Computed values

Within r2SCAN+rVV10, In3GaTe2Se2 (R3m) (+0.75% shear strain between [1-100] and [11-20]) is found to have an energy relative to the unstrained cell of 0.125 meV/atom and a shear stress of 0.171 GPa.
Within LAK, B2 CoGa (Pm-3m, cubic) (-1% uniaxial strain along [001]) is found to have an energy relative to the unstrained cell of 0.609 meV/atom and a uniaxial stress, positive in tension of -1.426 GPa.
Sc2InAl2N5 (R-3m, rhombohedral) (-3.6% biaxial strain in the (0001) plane, other dimensions held) was studied in PET-MAD-S 1.6 (machine-learned potential), where its energy relative to the unstrained cell equals 51.56 meV/atom and its mean in-plane stress, positive in tension equals -24.04 GPa.
BaSrCdAs2 (Cmc21, orthorhombic) (-3% biaxial strain in the (001) plane) was studied in PET-OMat-S (machine-learned potential), where its energy relative to the unstrained cell equals 13.99 meV/atom and its mean in-plane stress, positive in tension equals -2.447 GPa.
Ga2CS (I-42d) (-3.6% biaxial strain in the (100) plane) was studied in LDA, where its energy relative to the unstrained cell equals 25.54 meV/atom and its mean in-plane stress, positive in tension equals -7.516 GPa.
Within PBEsol, ordered Sc0.25Al0.75N (Amm2, orthorhombic) (-1.6% uniaxial strain along [010]) is found to have an energy relative to the unstrained cell of 2.030 meV/atom and a uniaxial stress, positive in tension of -3.560 GPa.
Within PET-OMat-S (machine-learned potential), MnAlSn (Pnma, orthorhombic) (+1.6% biaxial strain in the (001) plane) is found to have an energy relative to the unstrained cell of 2.537 meV/atom and a mean in-plane stress, positive in tension of 1.800 GPa.
Within PET-OMat-S (machine-learned potential), Sc2SiTe (R-3m, rhombohedral) (+2% biaxial strain in the (10-10) plane, other dimensions held) is found to have an energy relative to the unstrained cell of 8.566 meV/atom and a mean in-plane stress, positive in tension of 2.840 GPa.
CoMo3 (Immm) (+1% uniaxial strain along [001], other dimensions held) was studied in SevenNet-l3i5 (machine-learned potential), where its energy relative to the unstrained cell equals 1.369 meV/atom and its uniaxial stress, positive in tension equals 2.948 GPa.
K2HgSnSe4 (I-42m, tetragonal) (+1.5% biaxial strain in the (001) plane) was studied in PBEsol, where its energy relative to the unstrained cell equals 1.821 meV/atom and its mean in-plane stress, positive in tension equals 0.674 GPa.
Within r2SCAN+D3(BJ), Sn3SeS5 (P3m1, trigonal) (+1.5% biaxial strain in the (0001) plane) is found to have an energy relative to the unstrained cell of 4.978 meV/atom and a mean in-plane stress, positive in tension of 2.206 GPa.
Within non-SCC DFTB (tight binding), silicon dioxide (P6322, hexagonal) (+3.38% shear strain between [11-20] and [1-100]) is found to have an energy relative to the unstrained cell of 2.031 meV/atom and a shear stress of 1.368 GPa.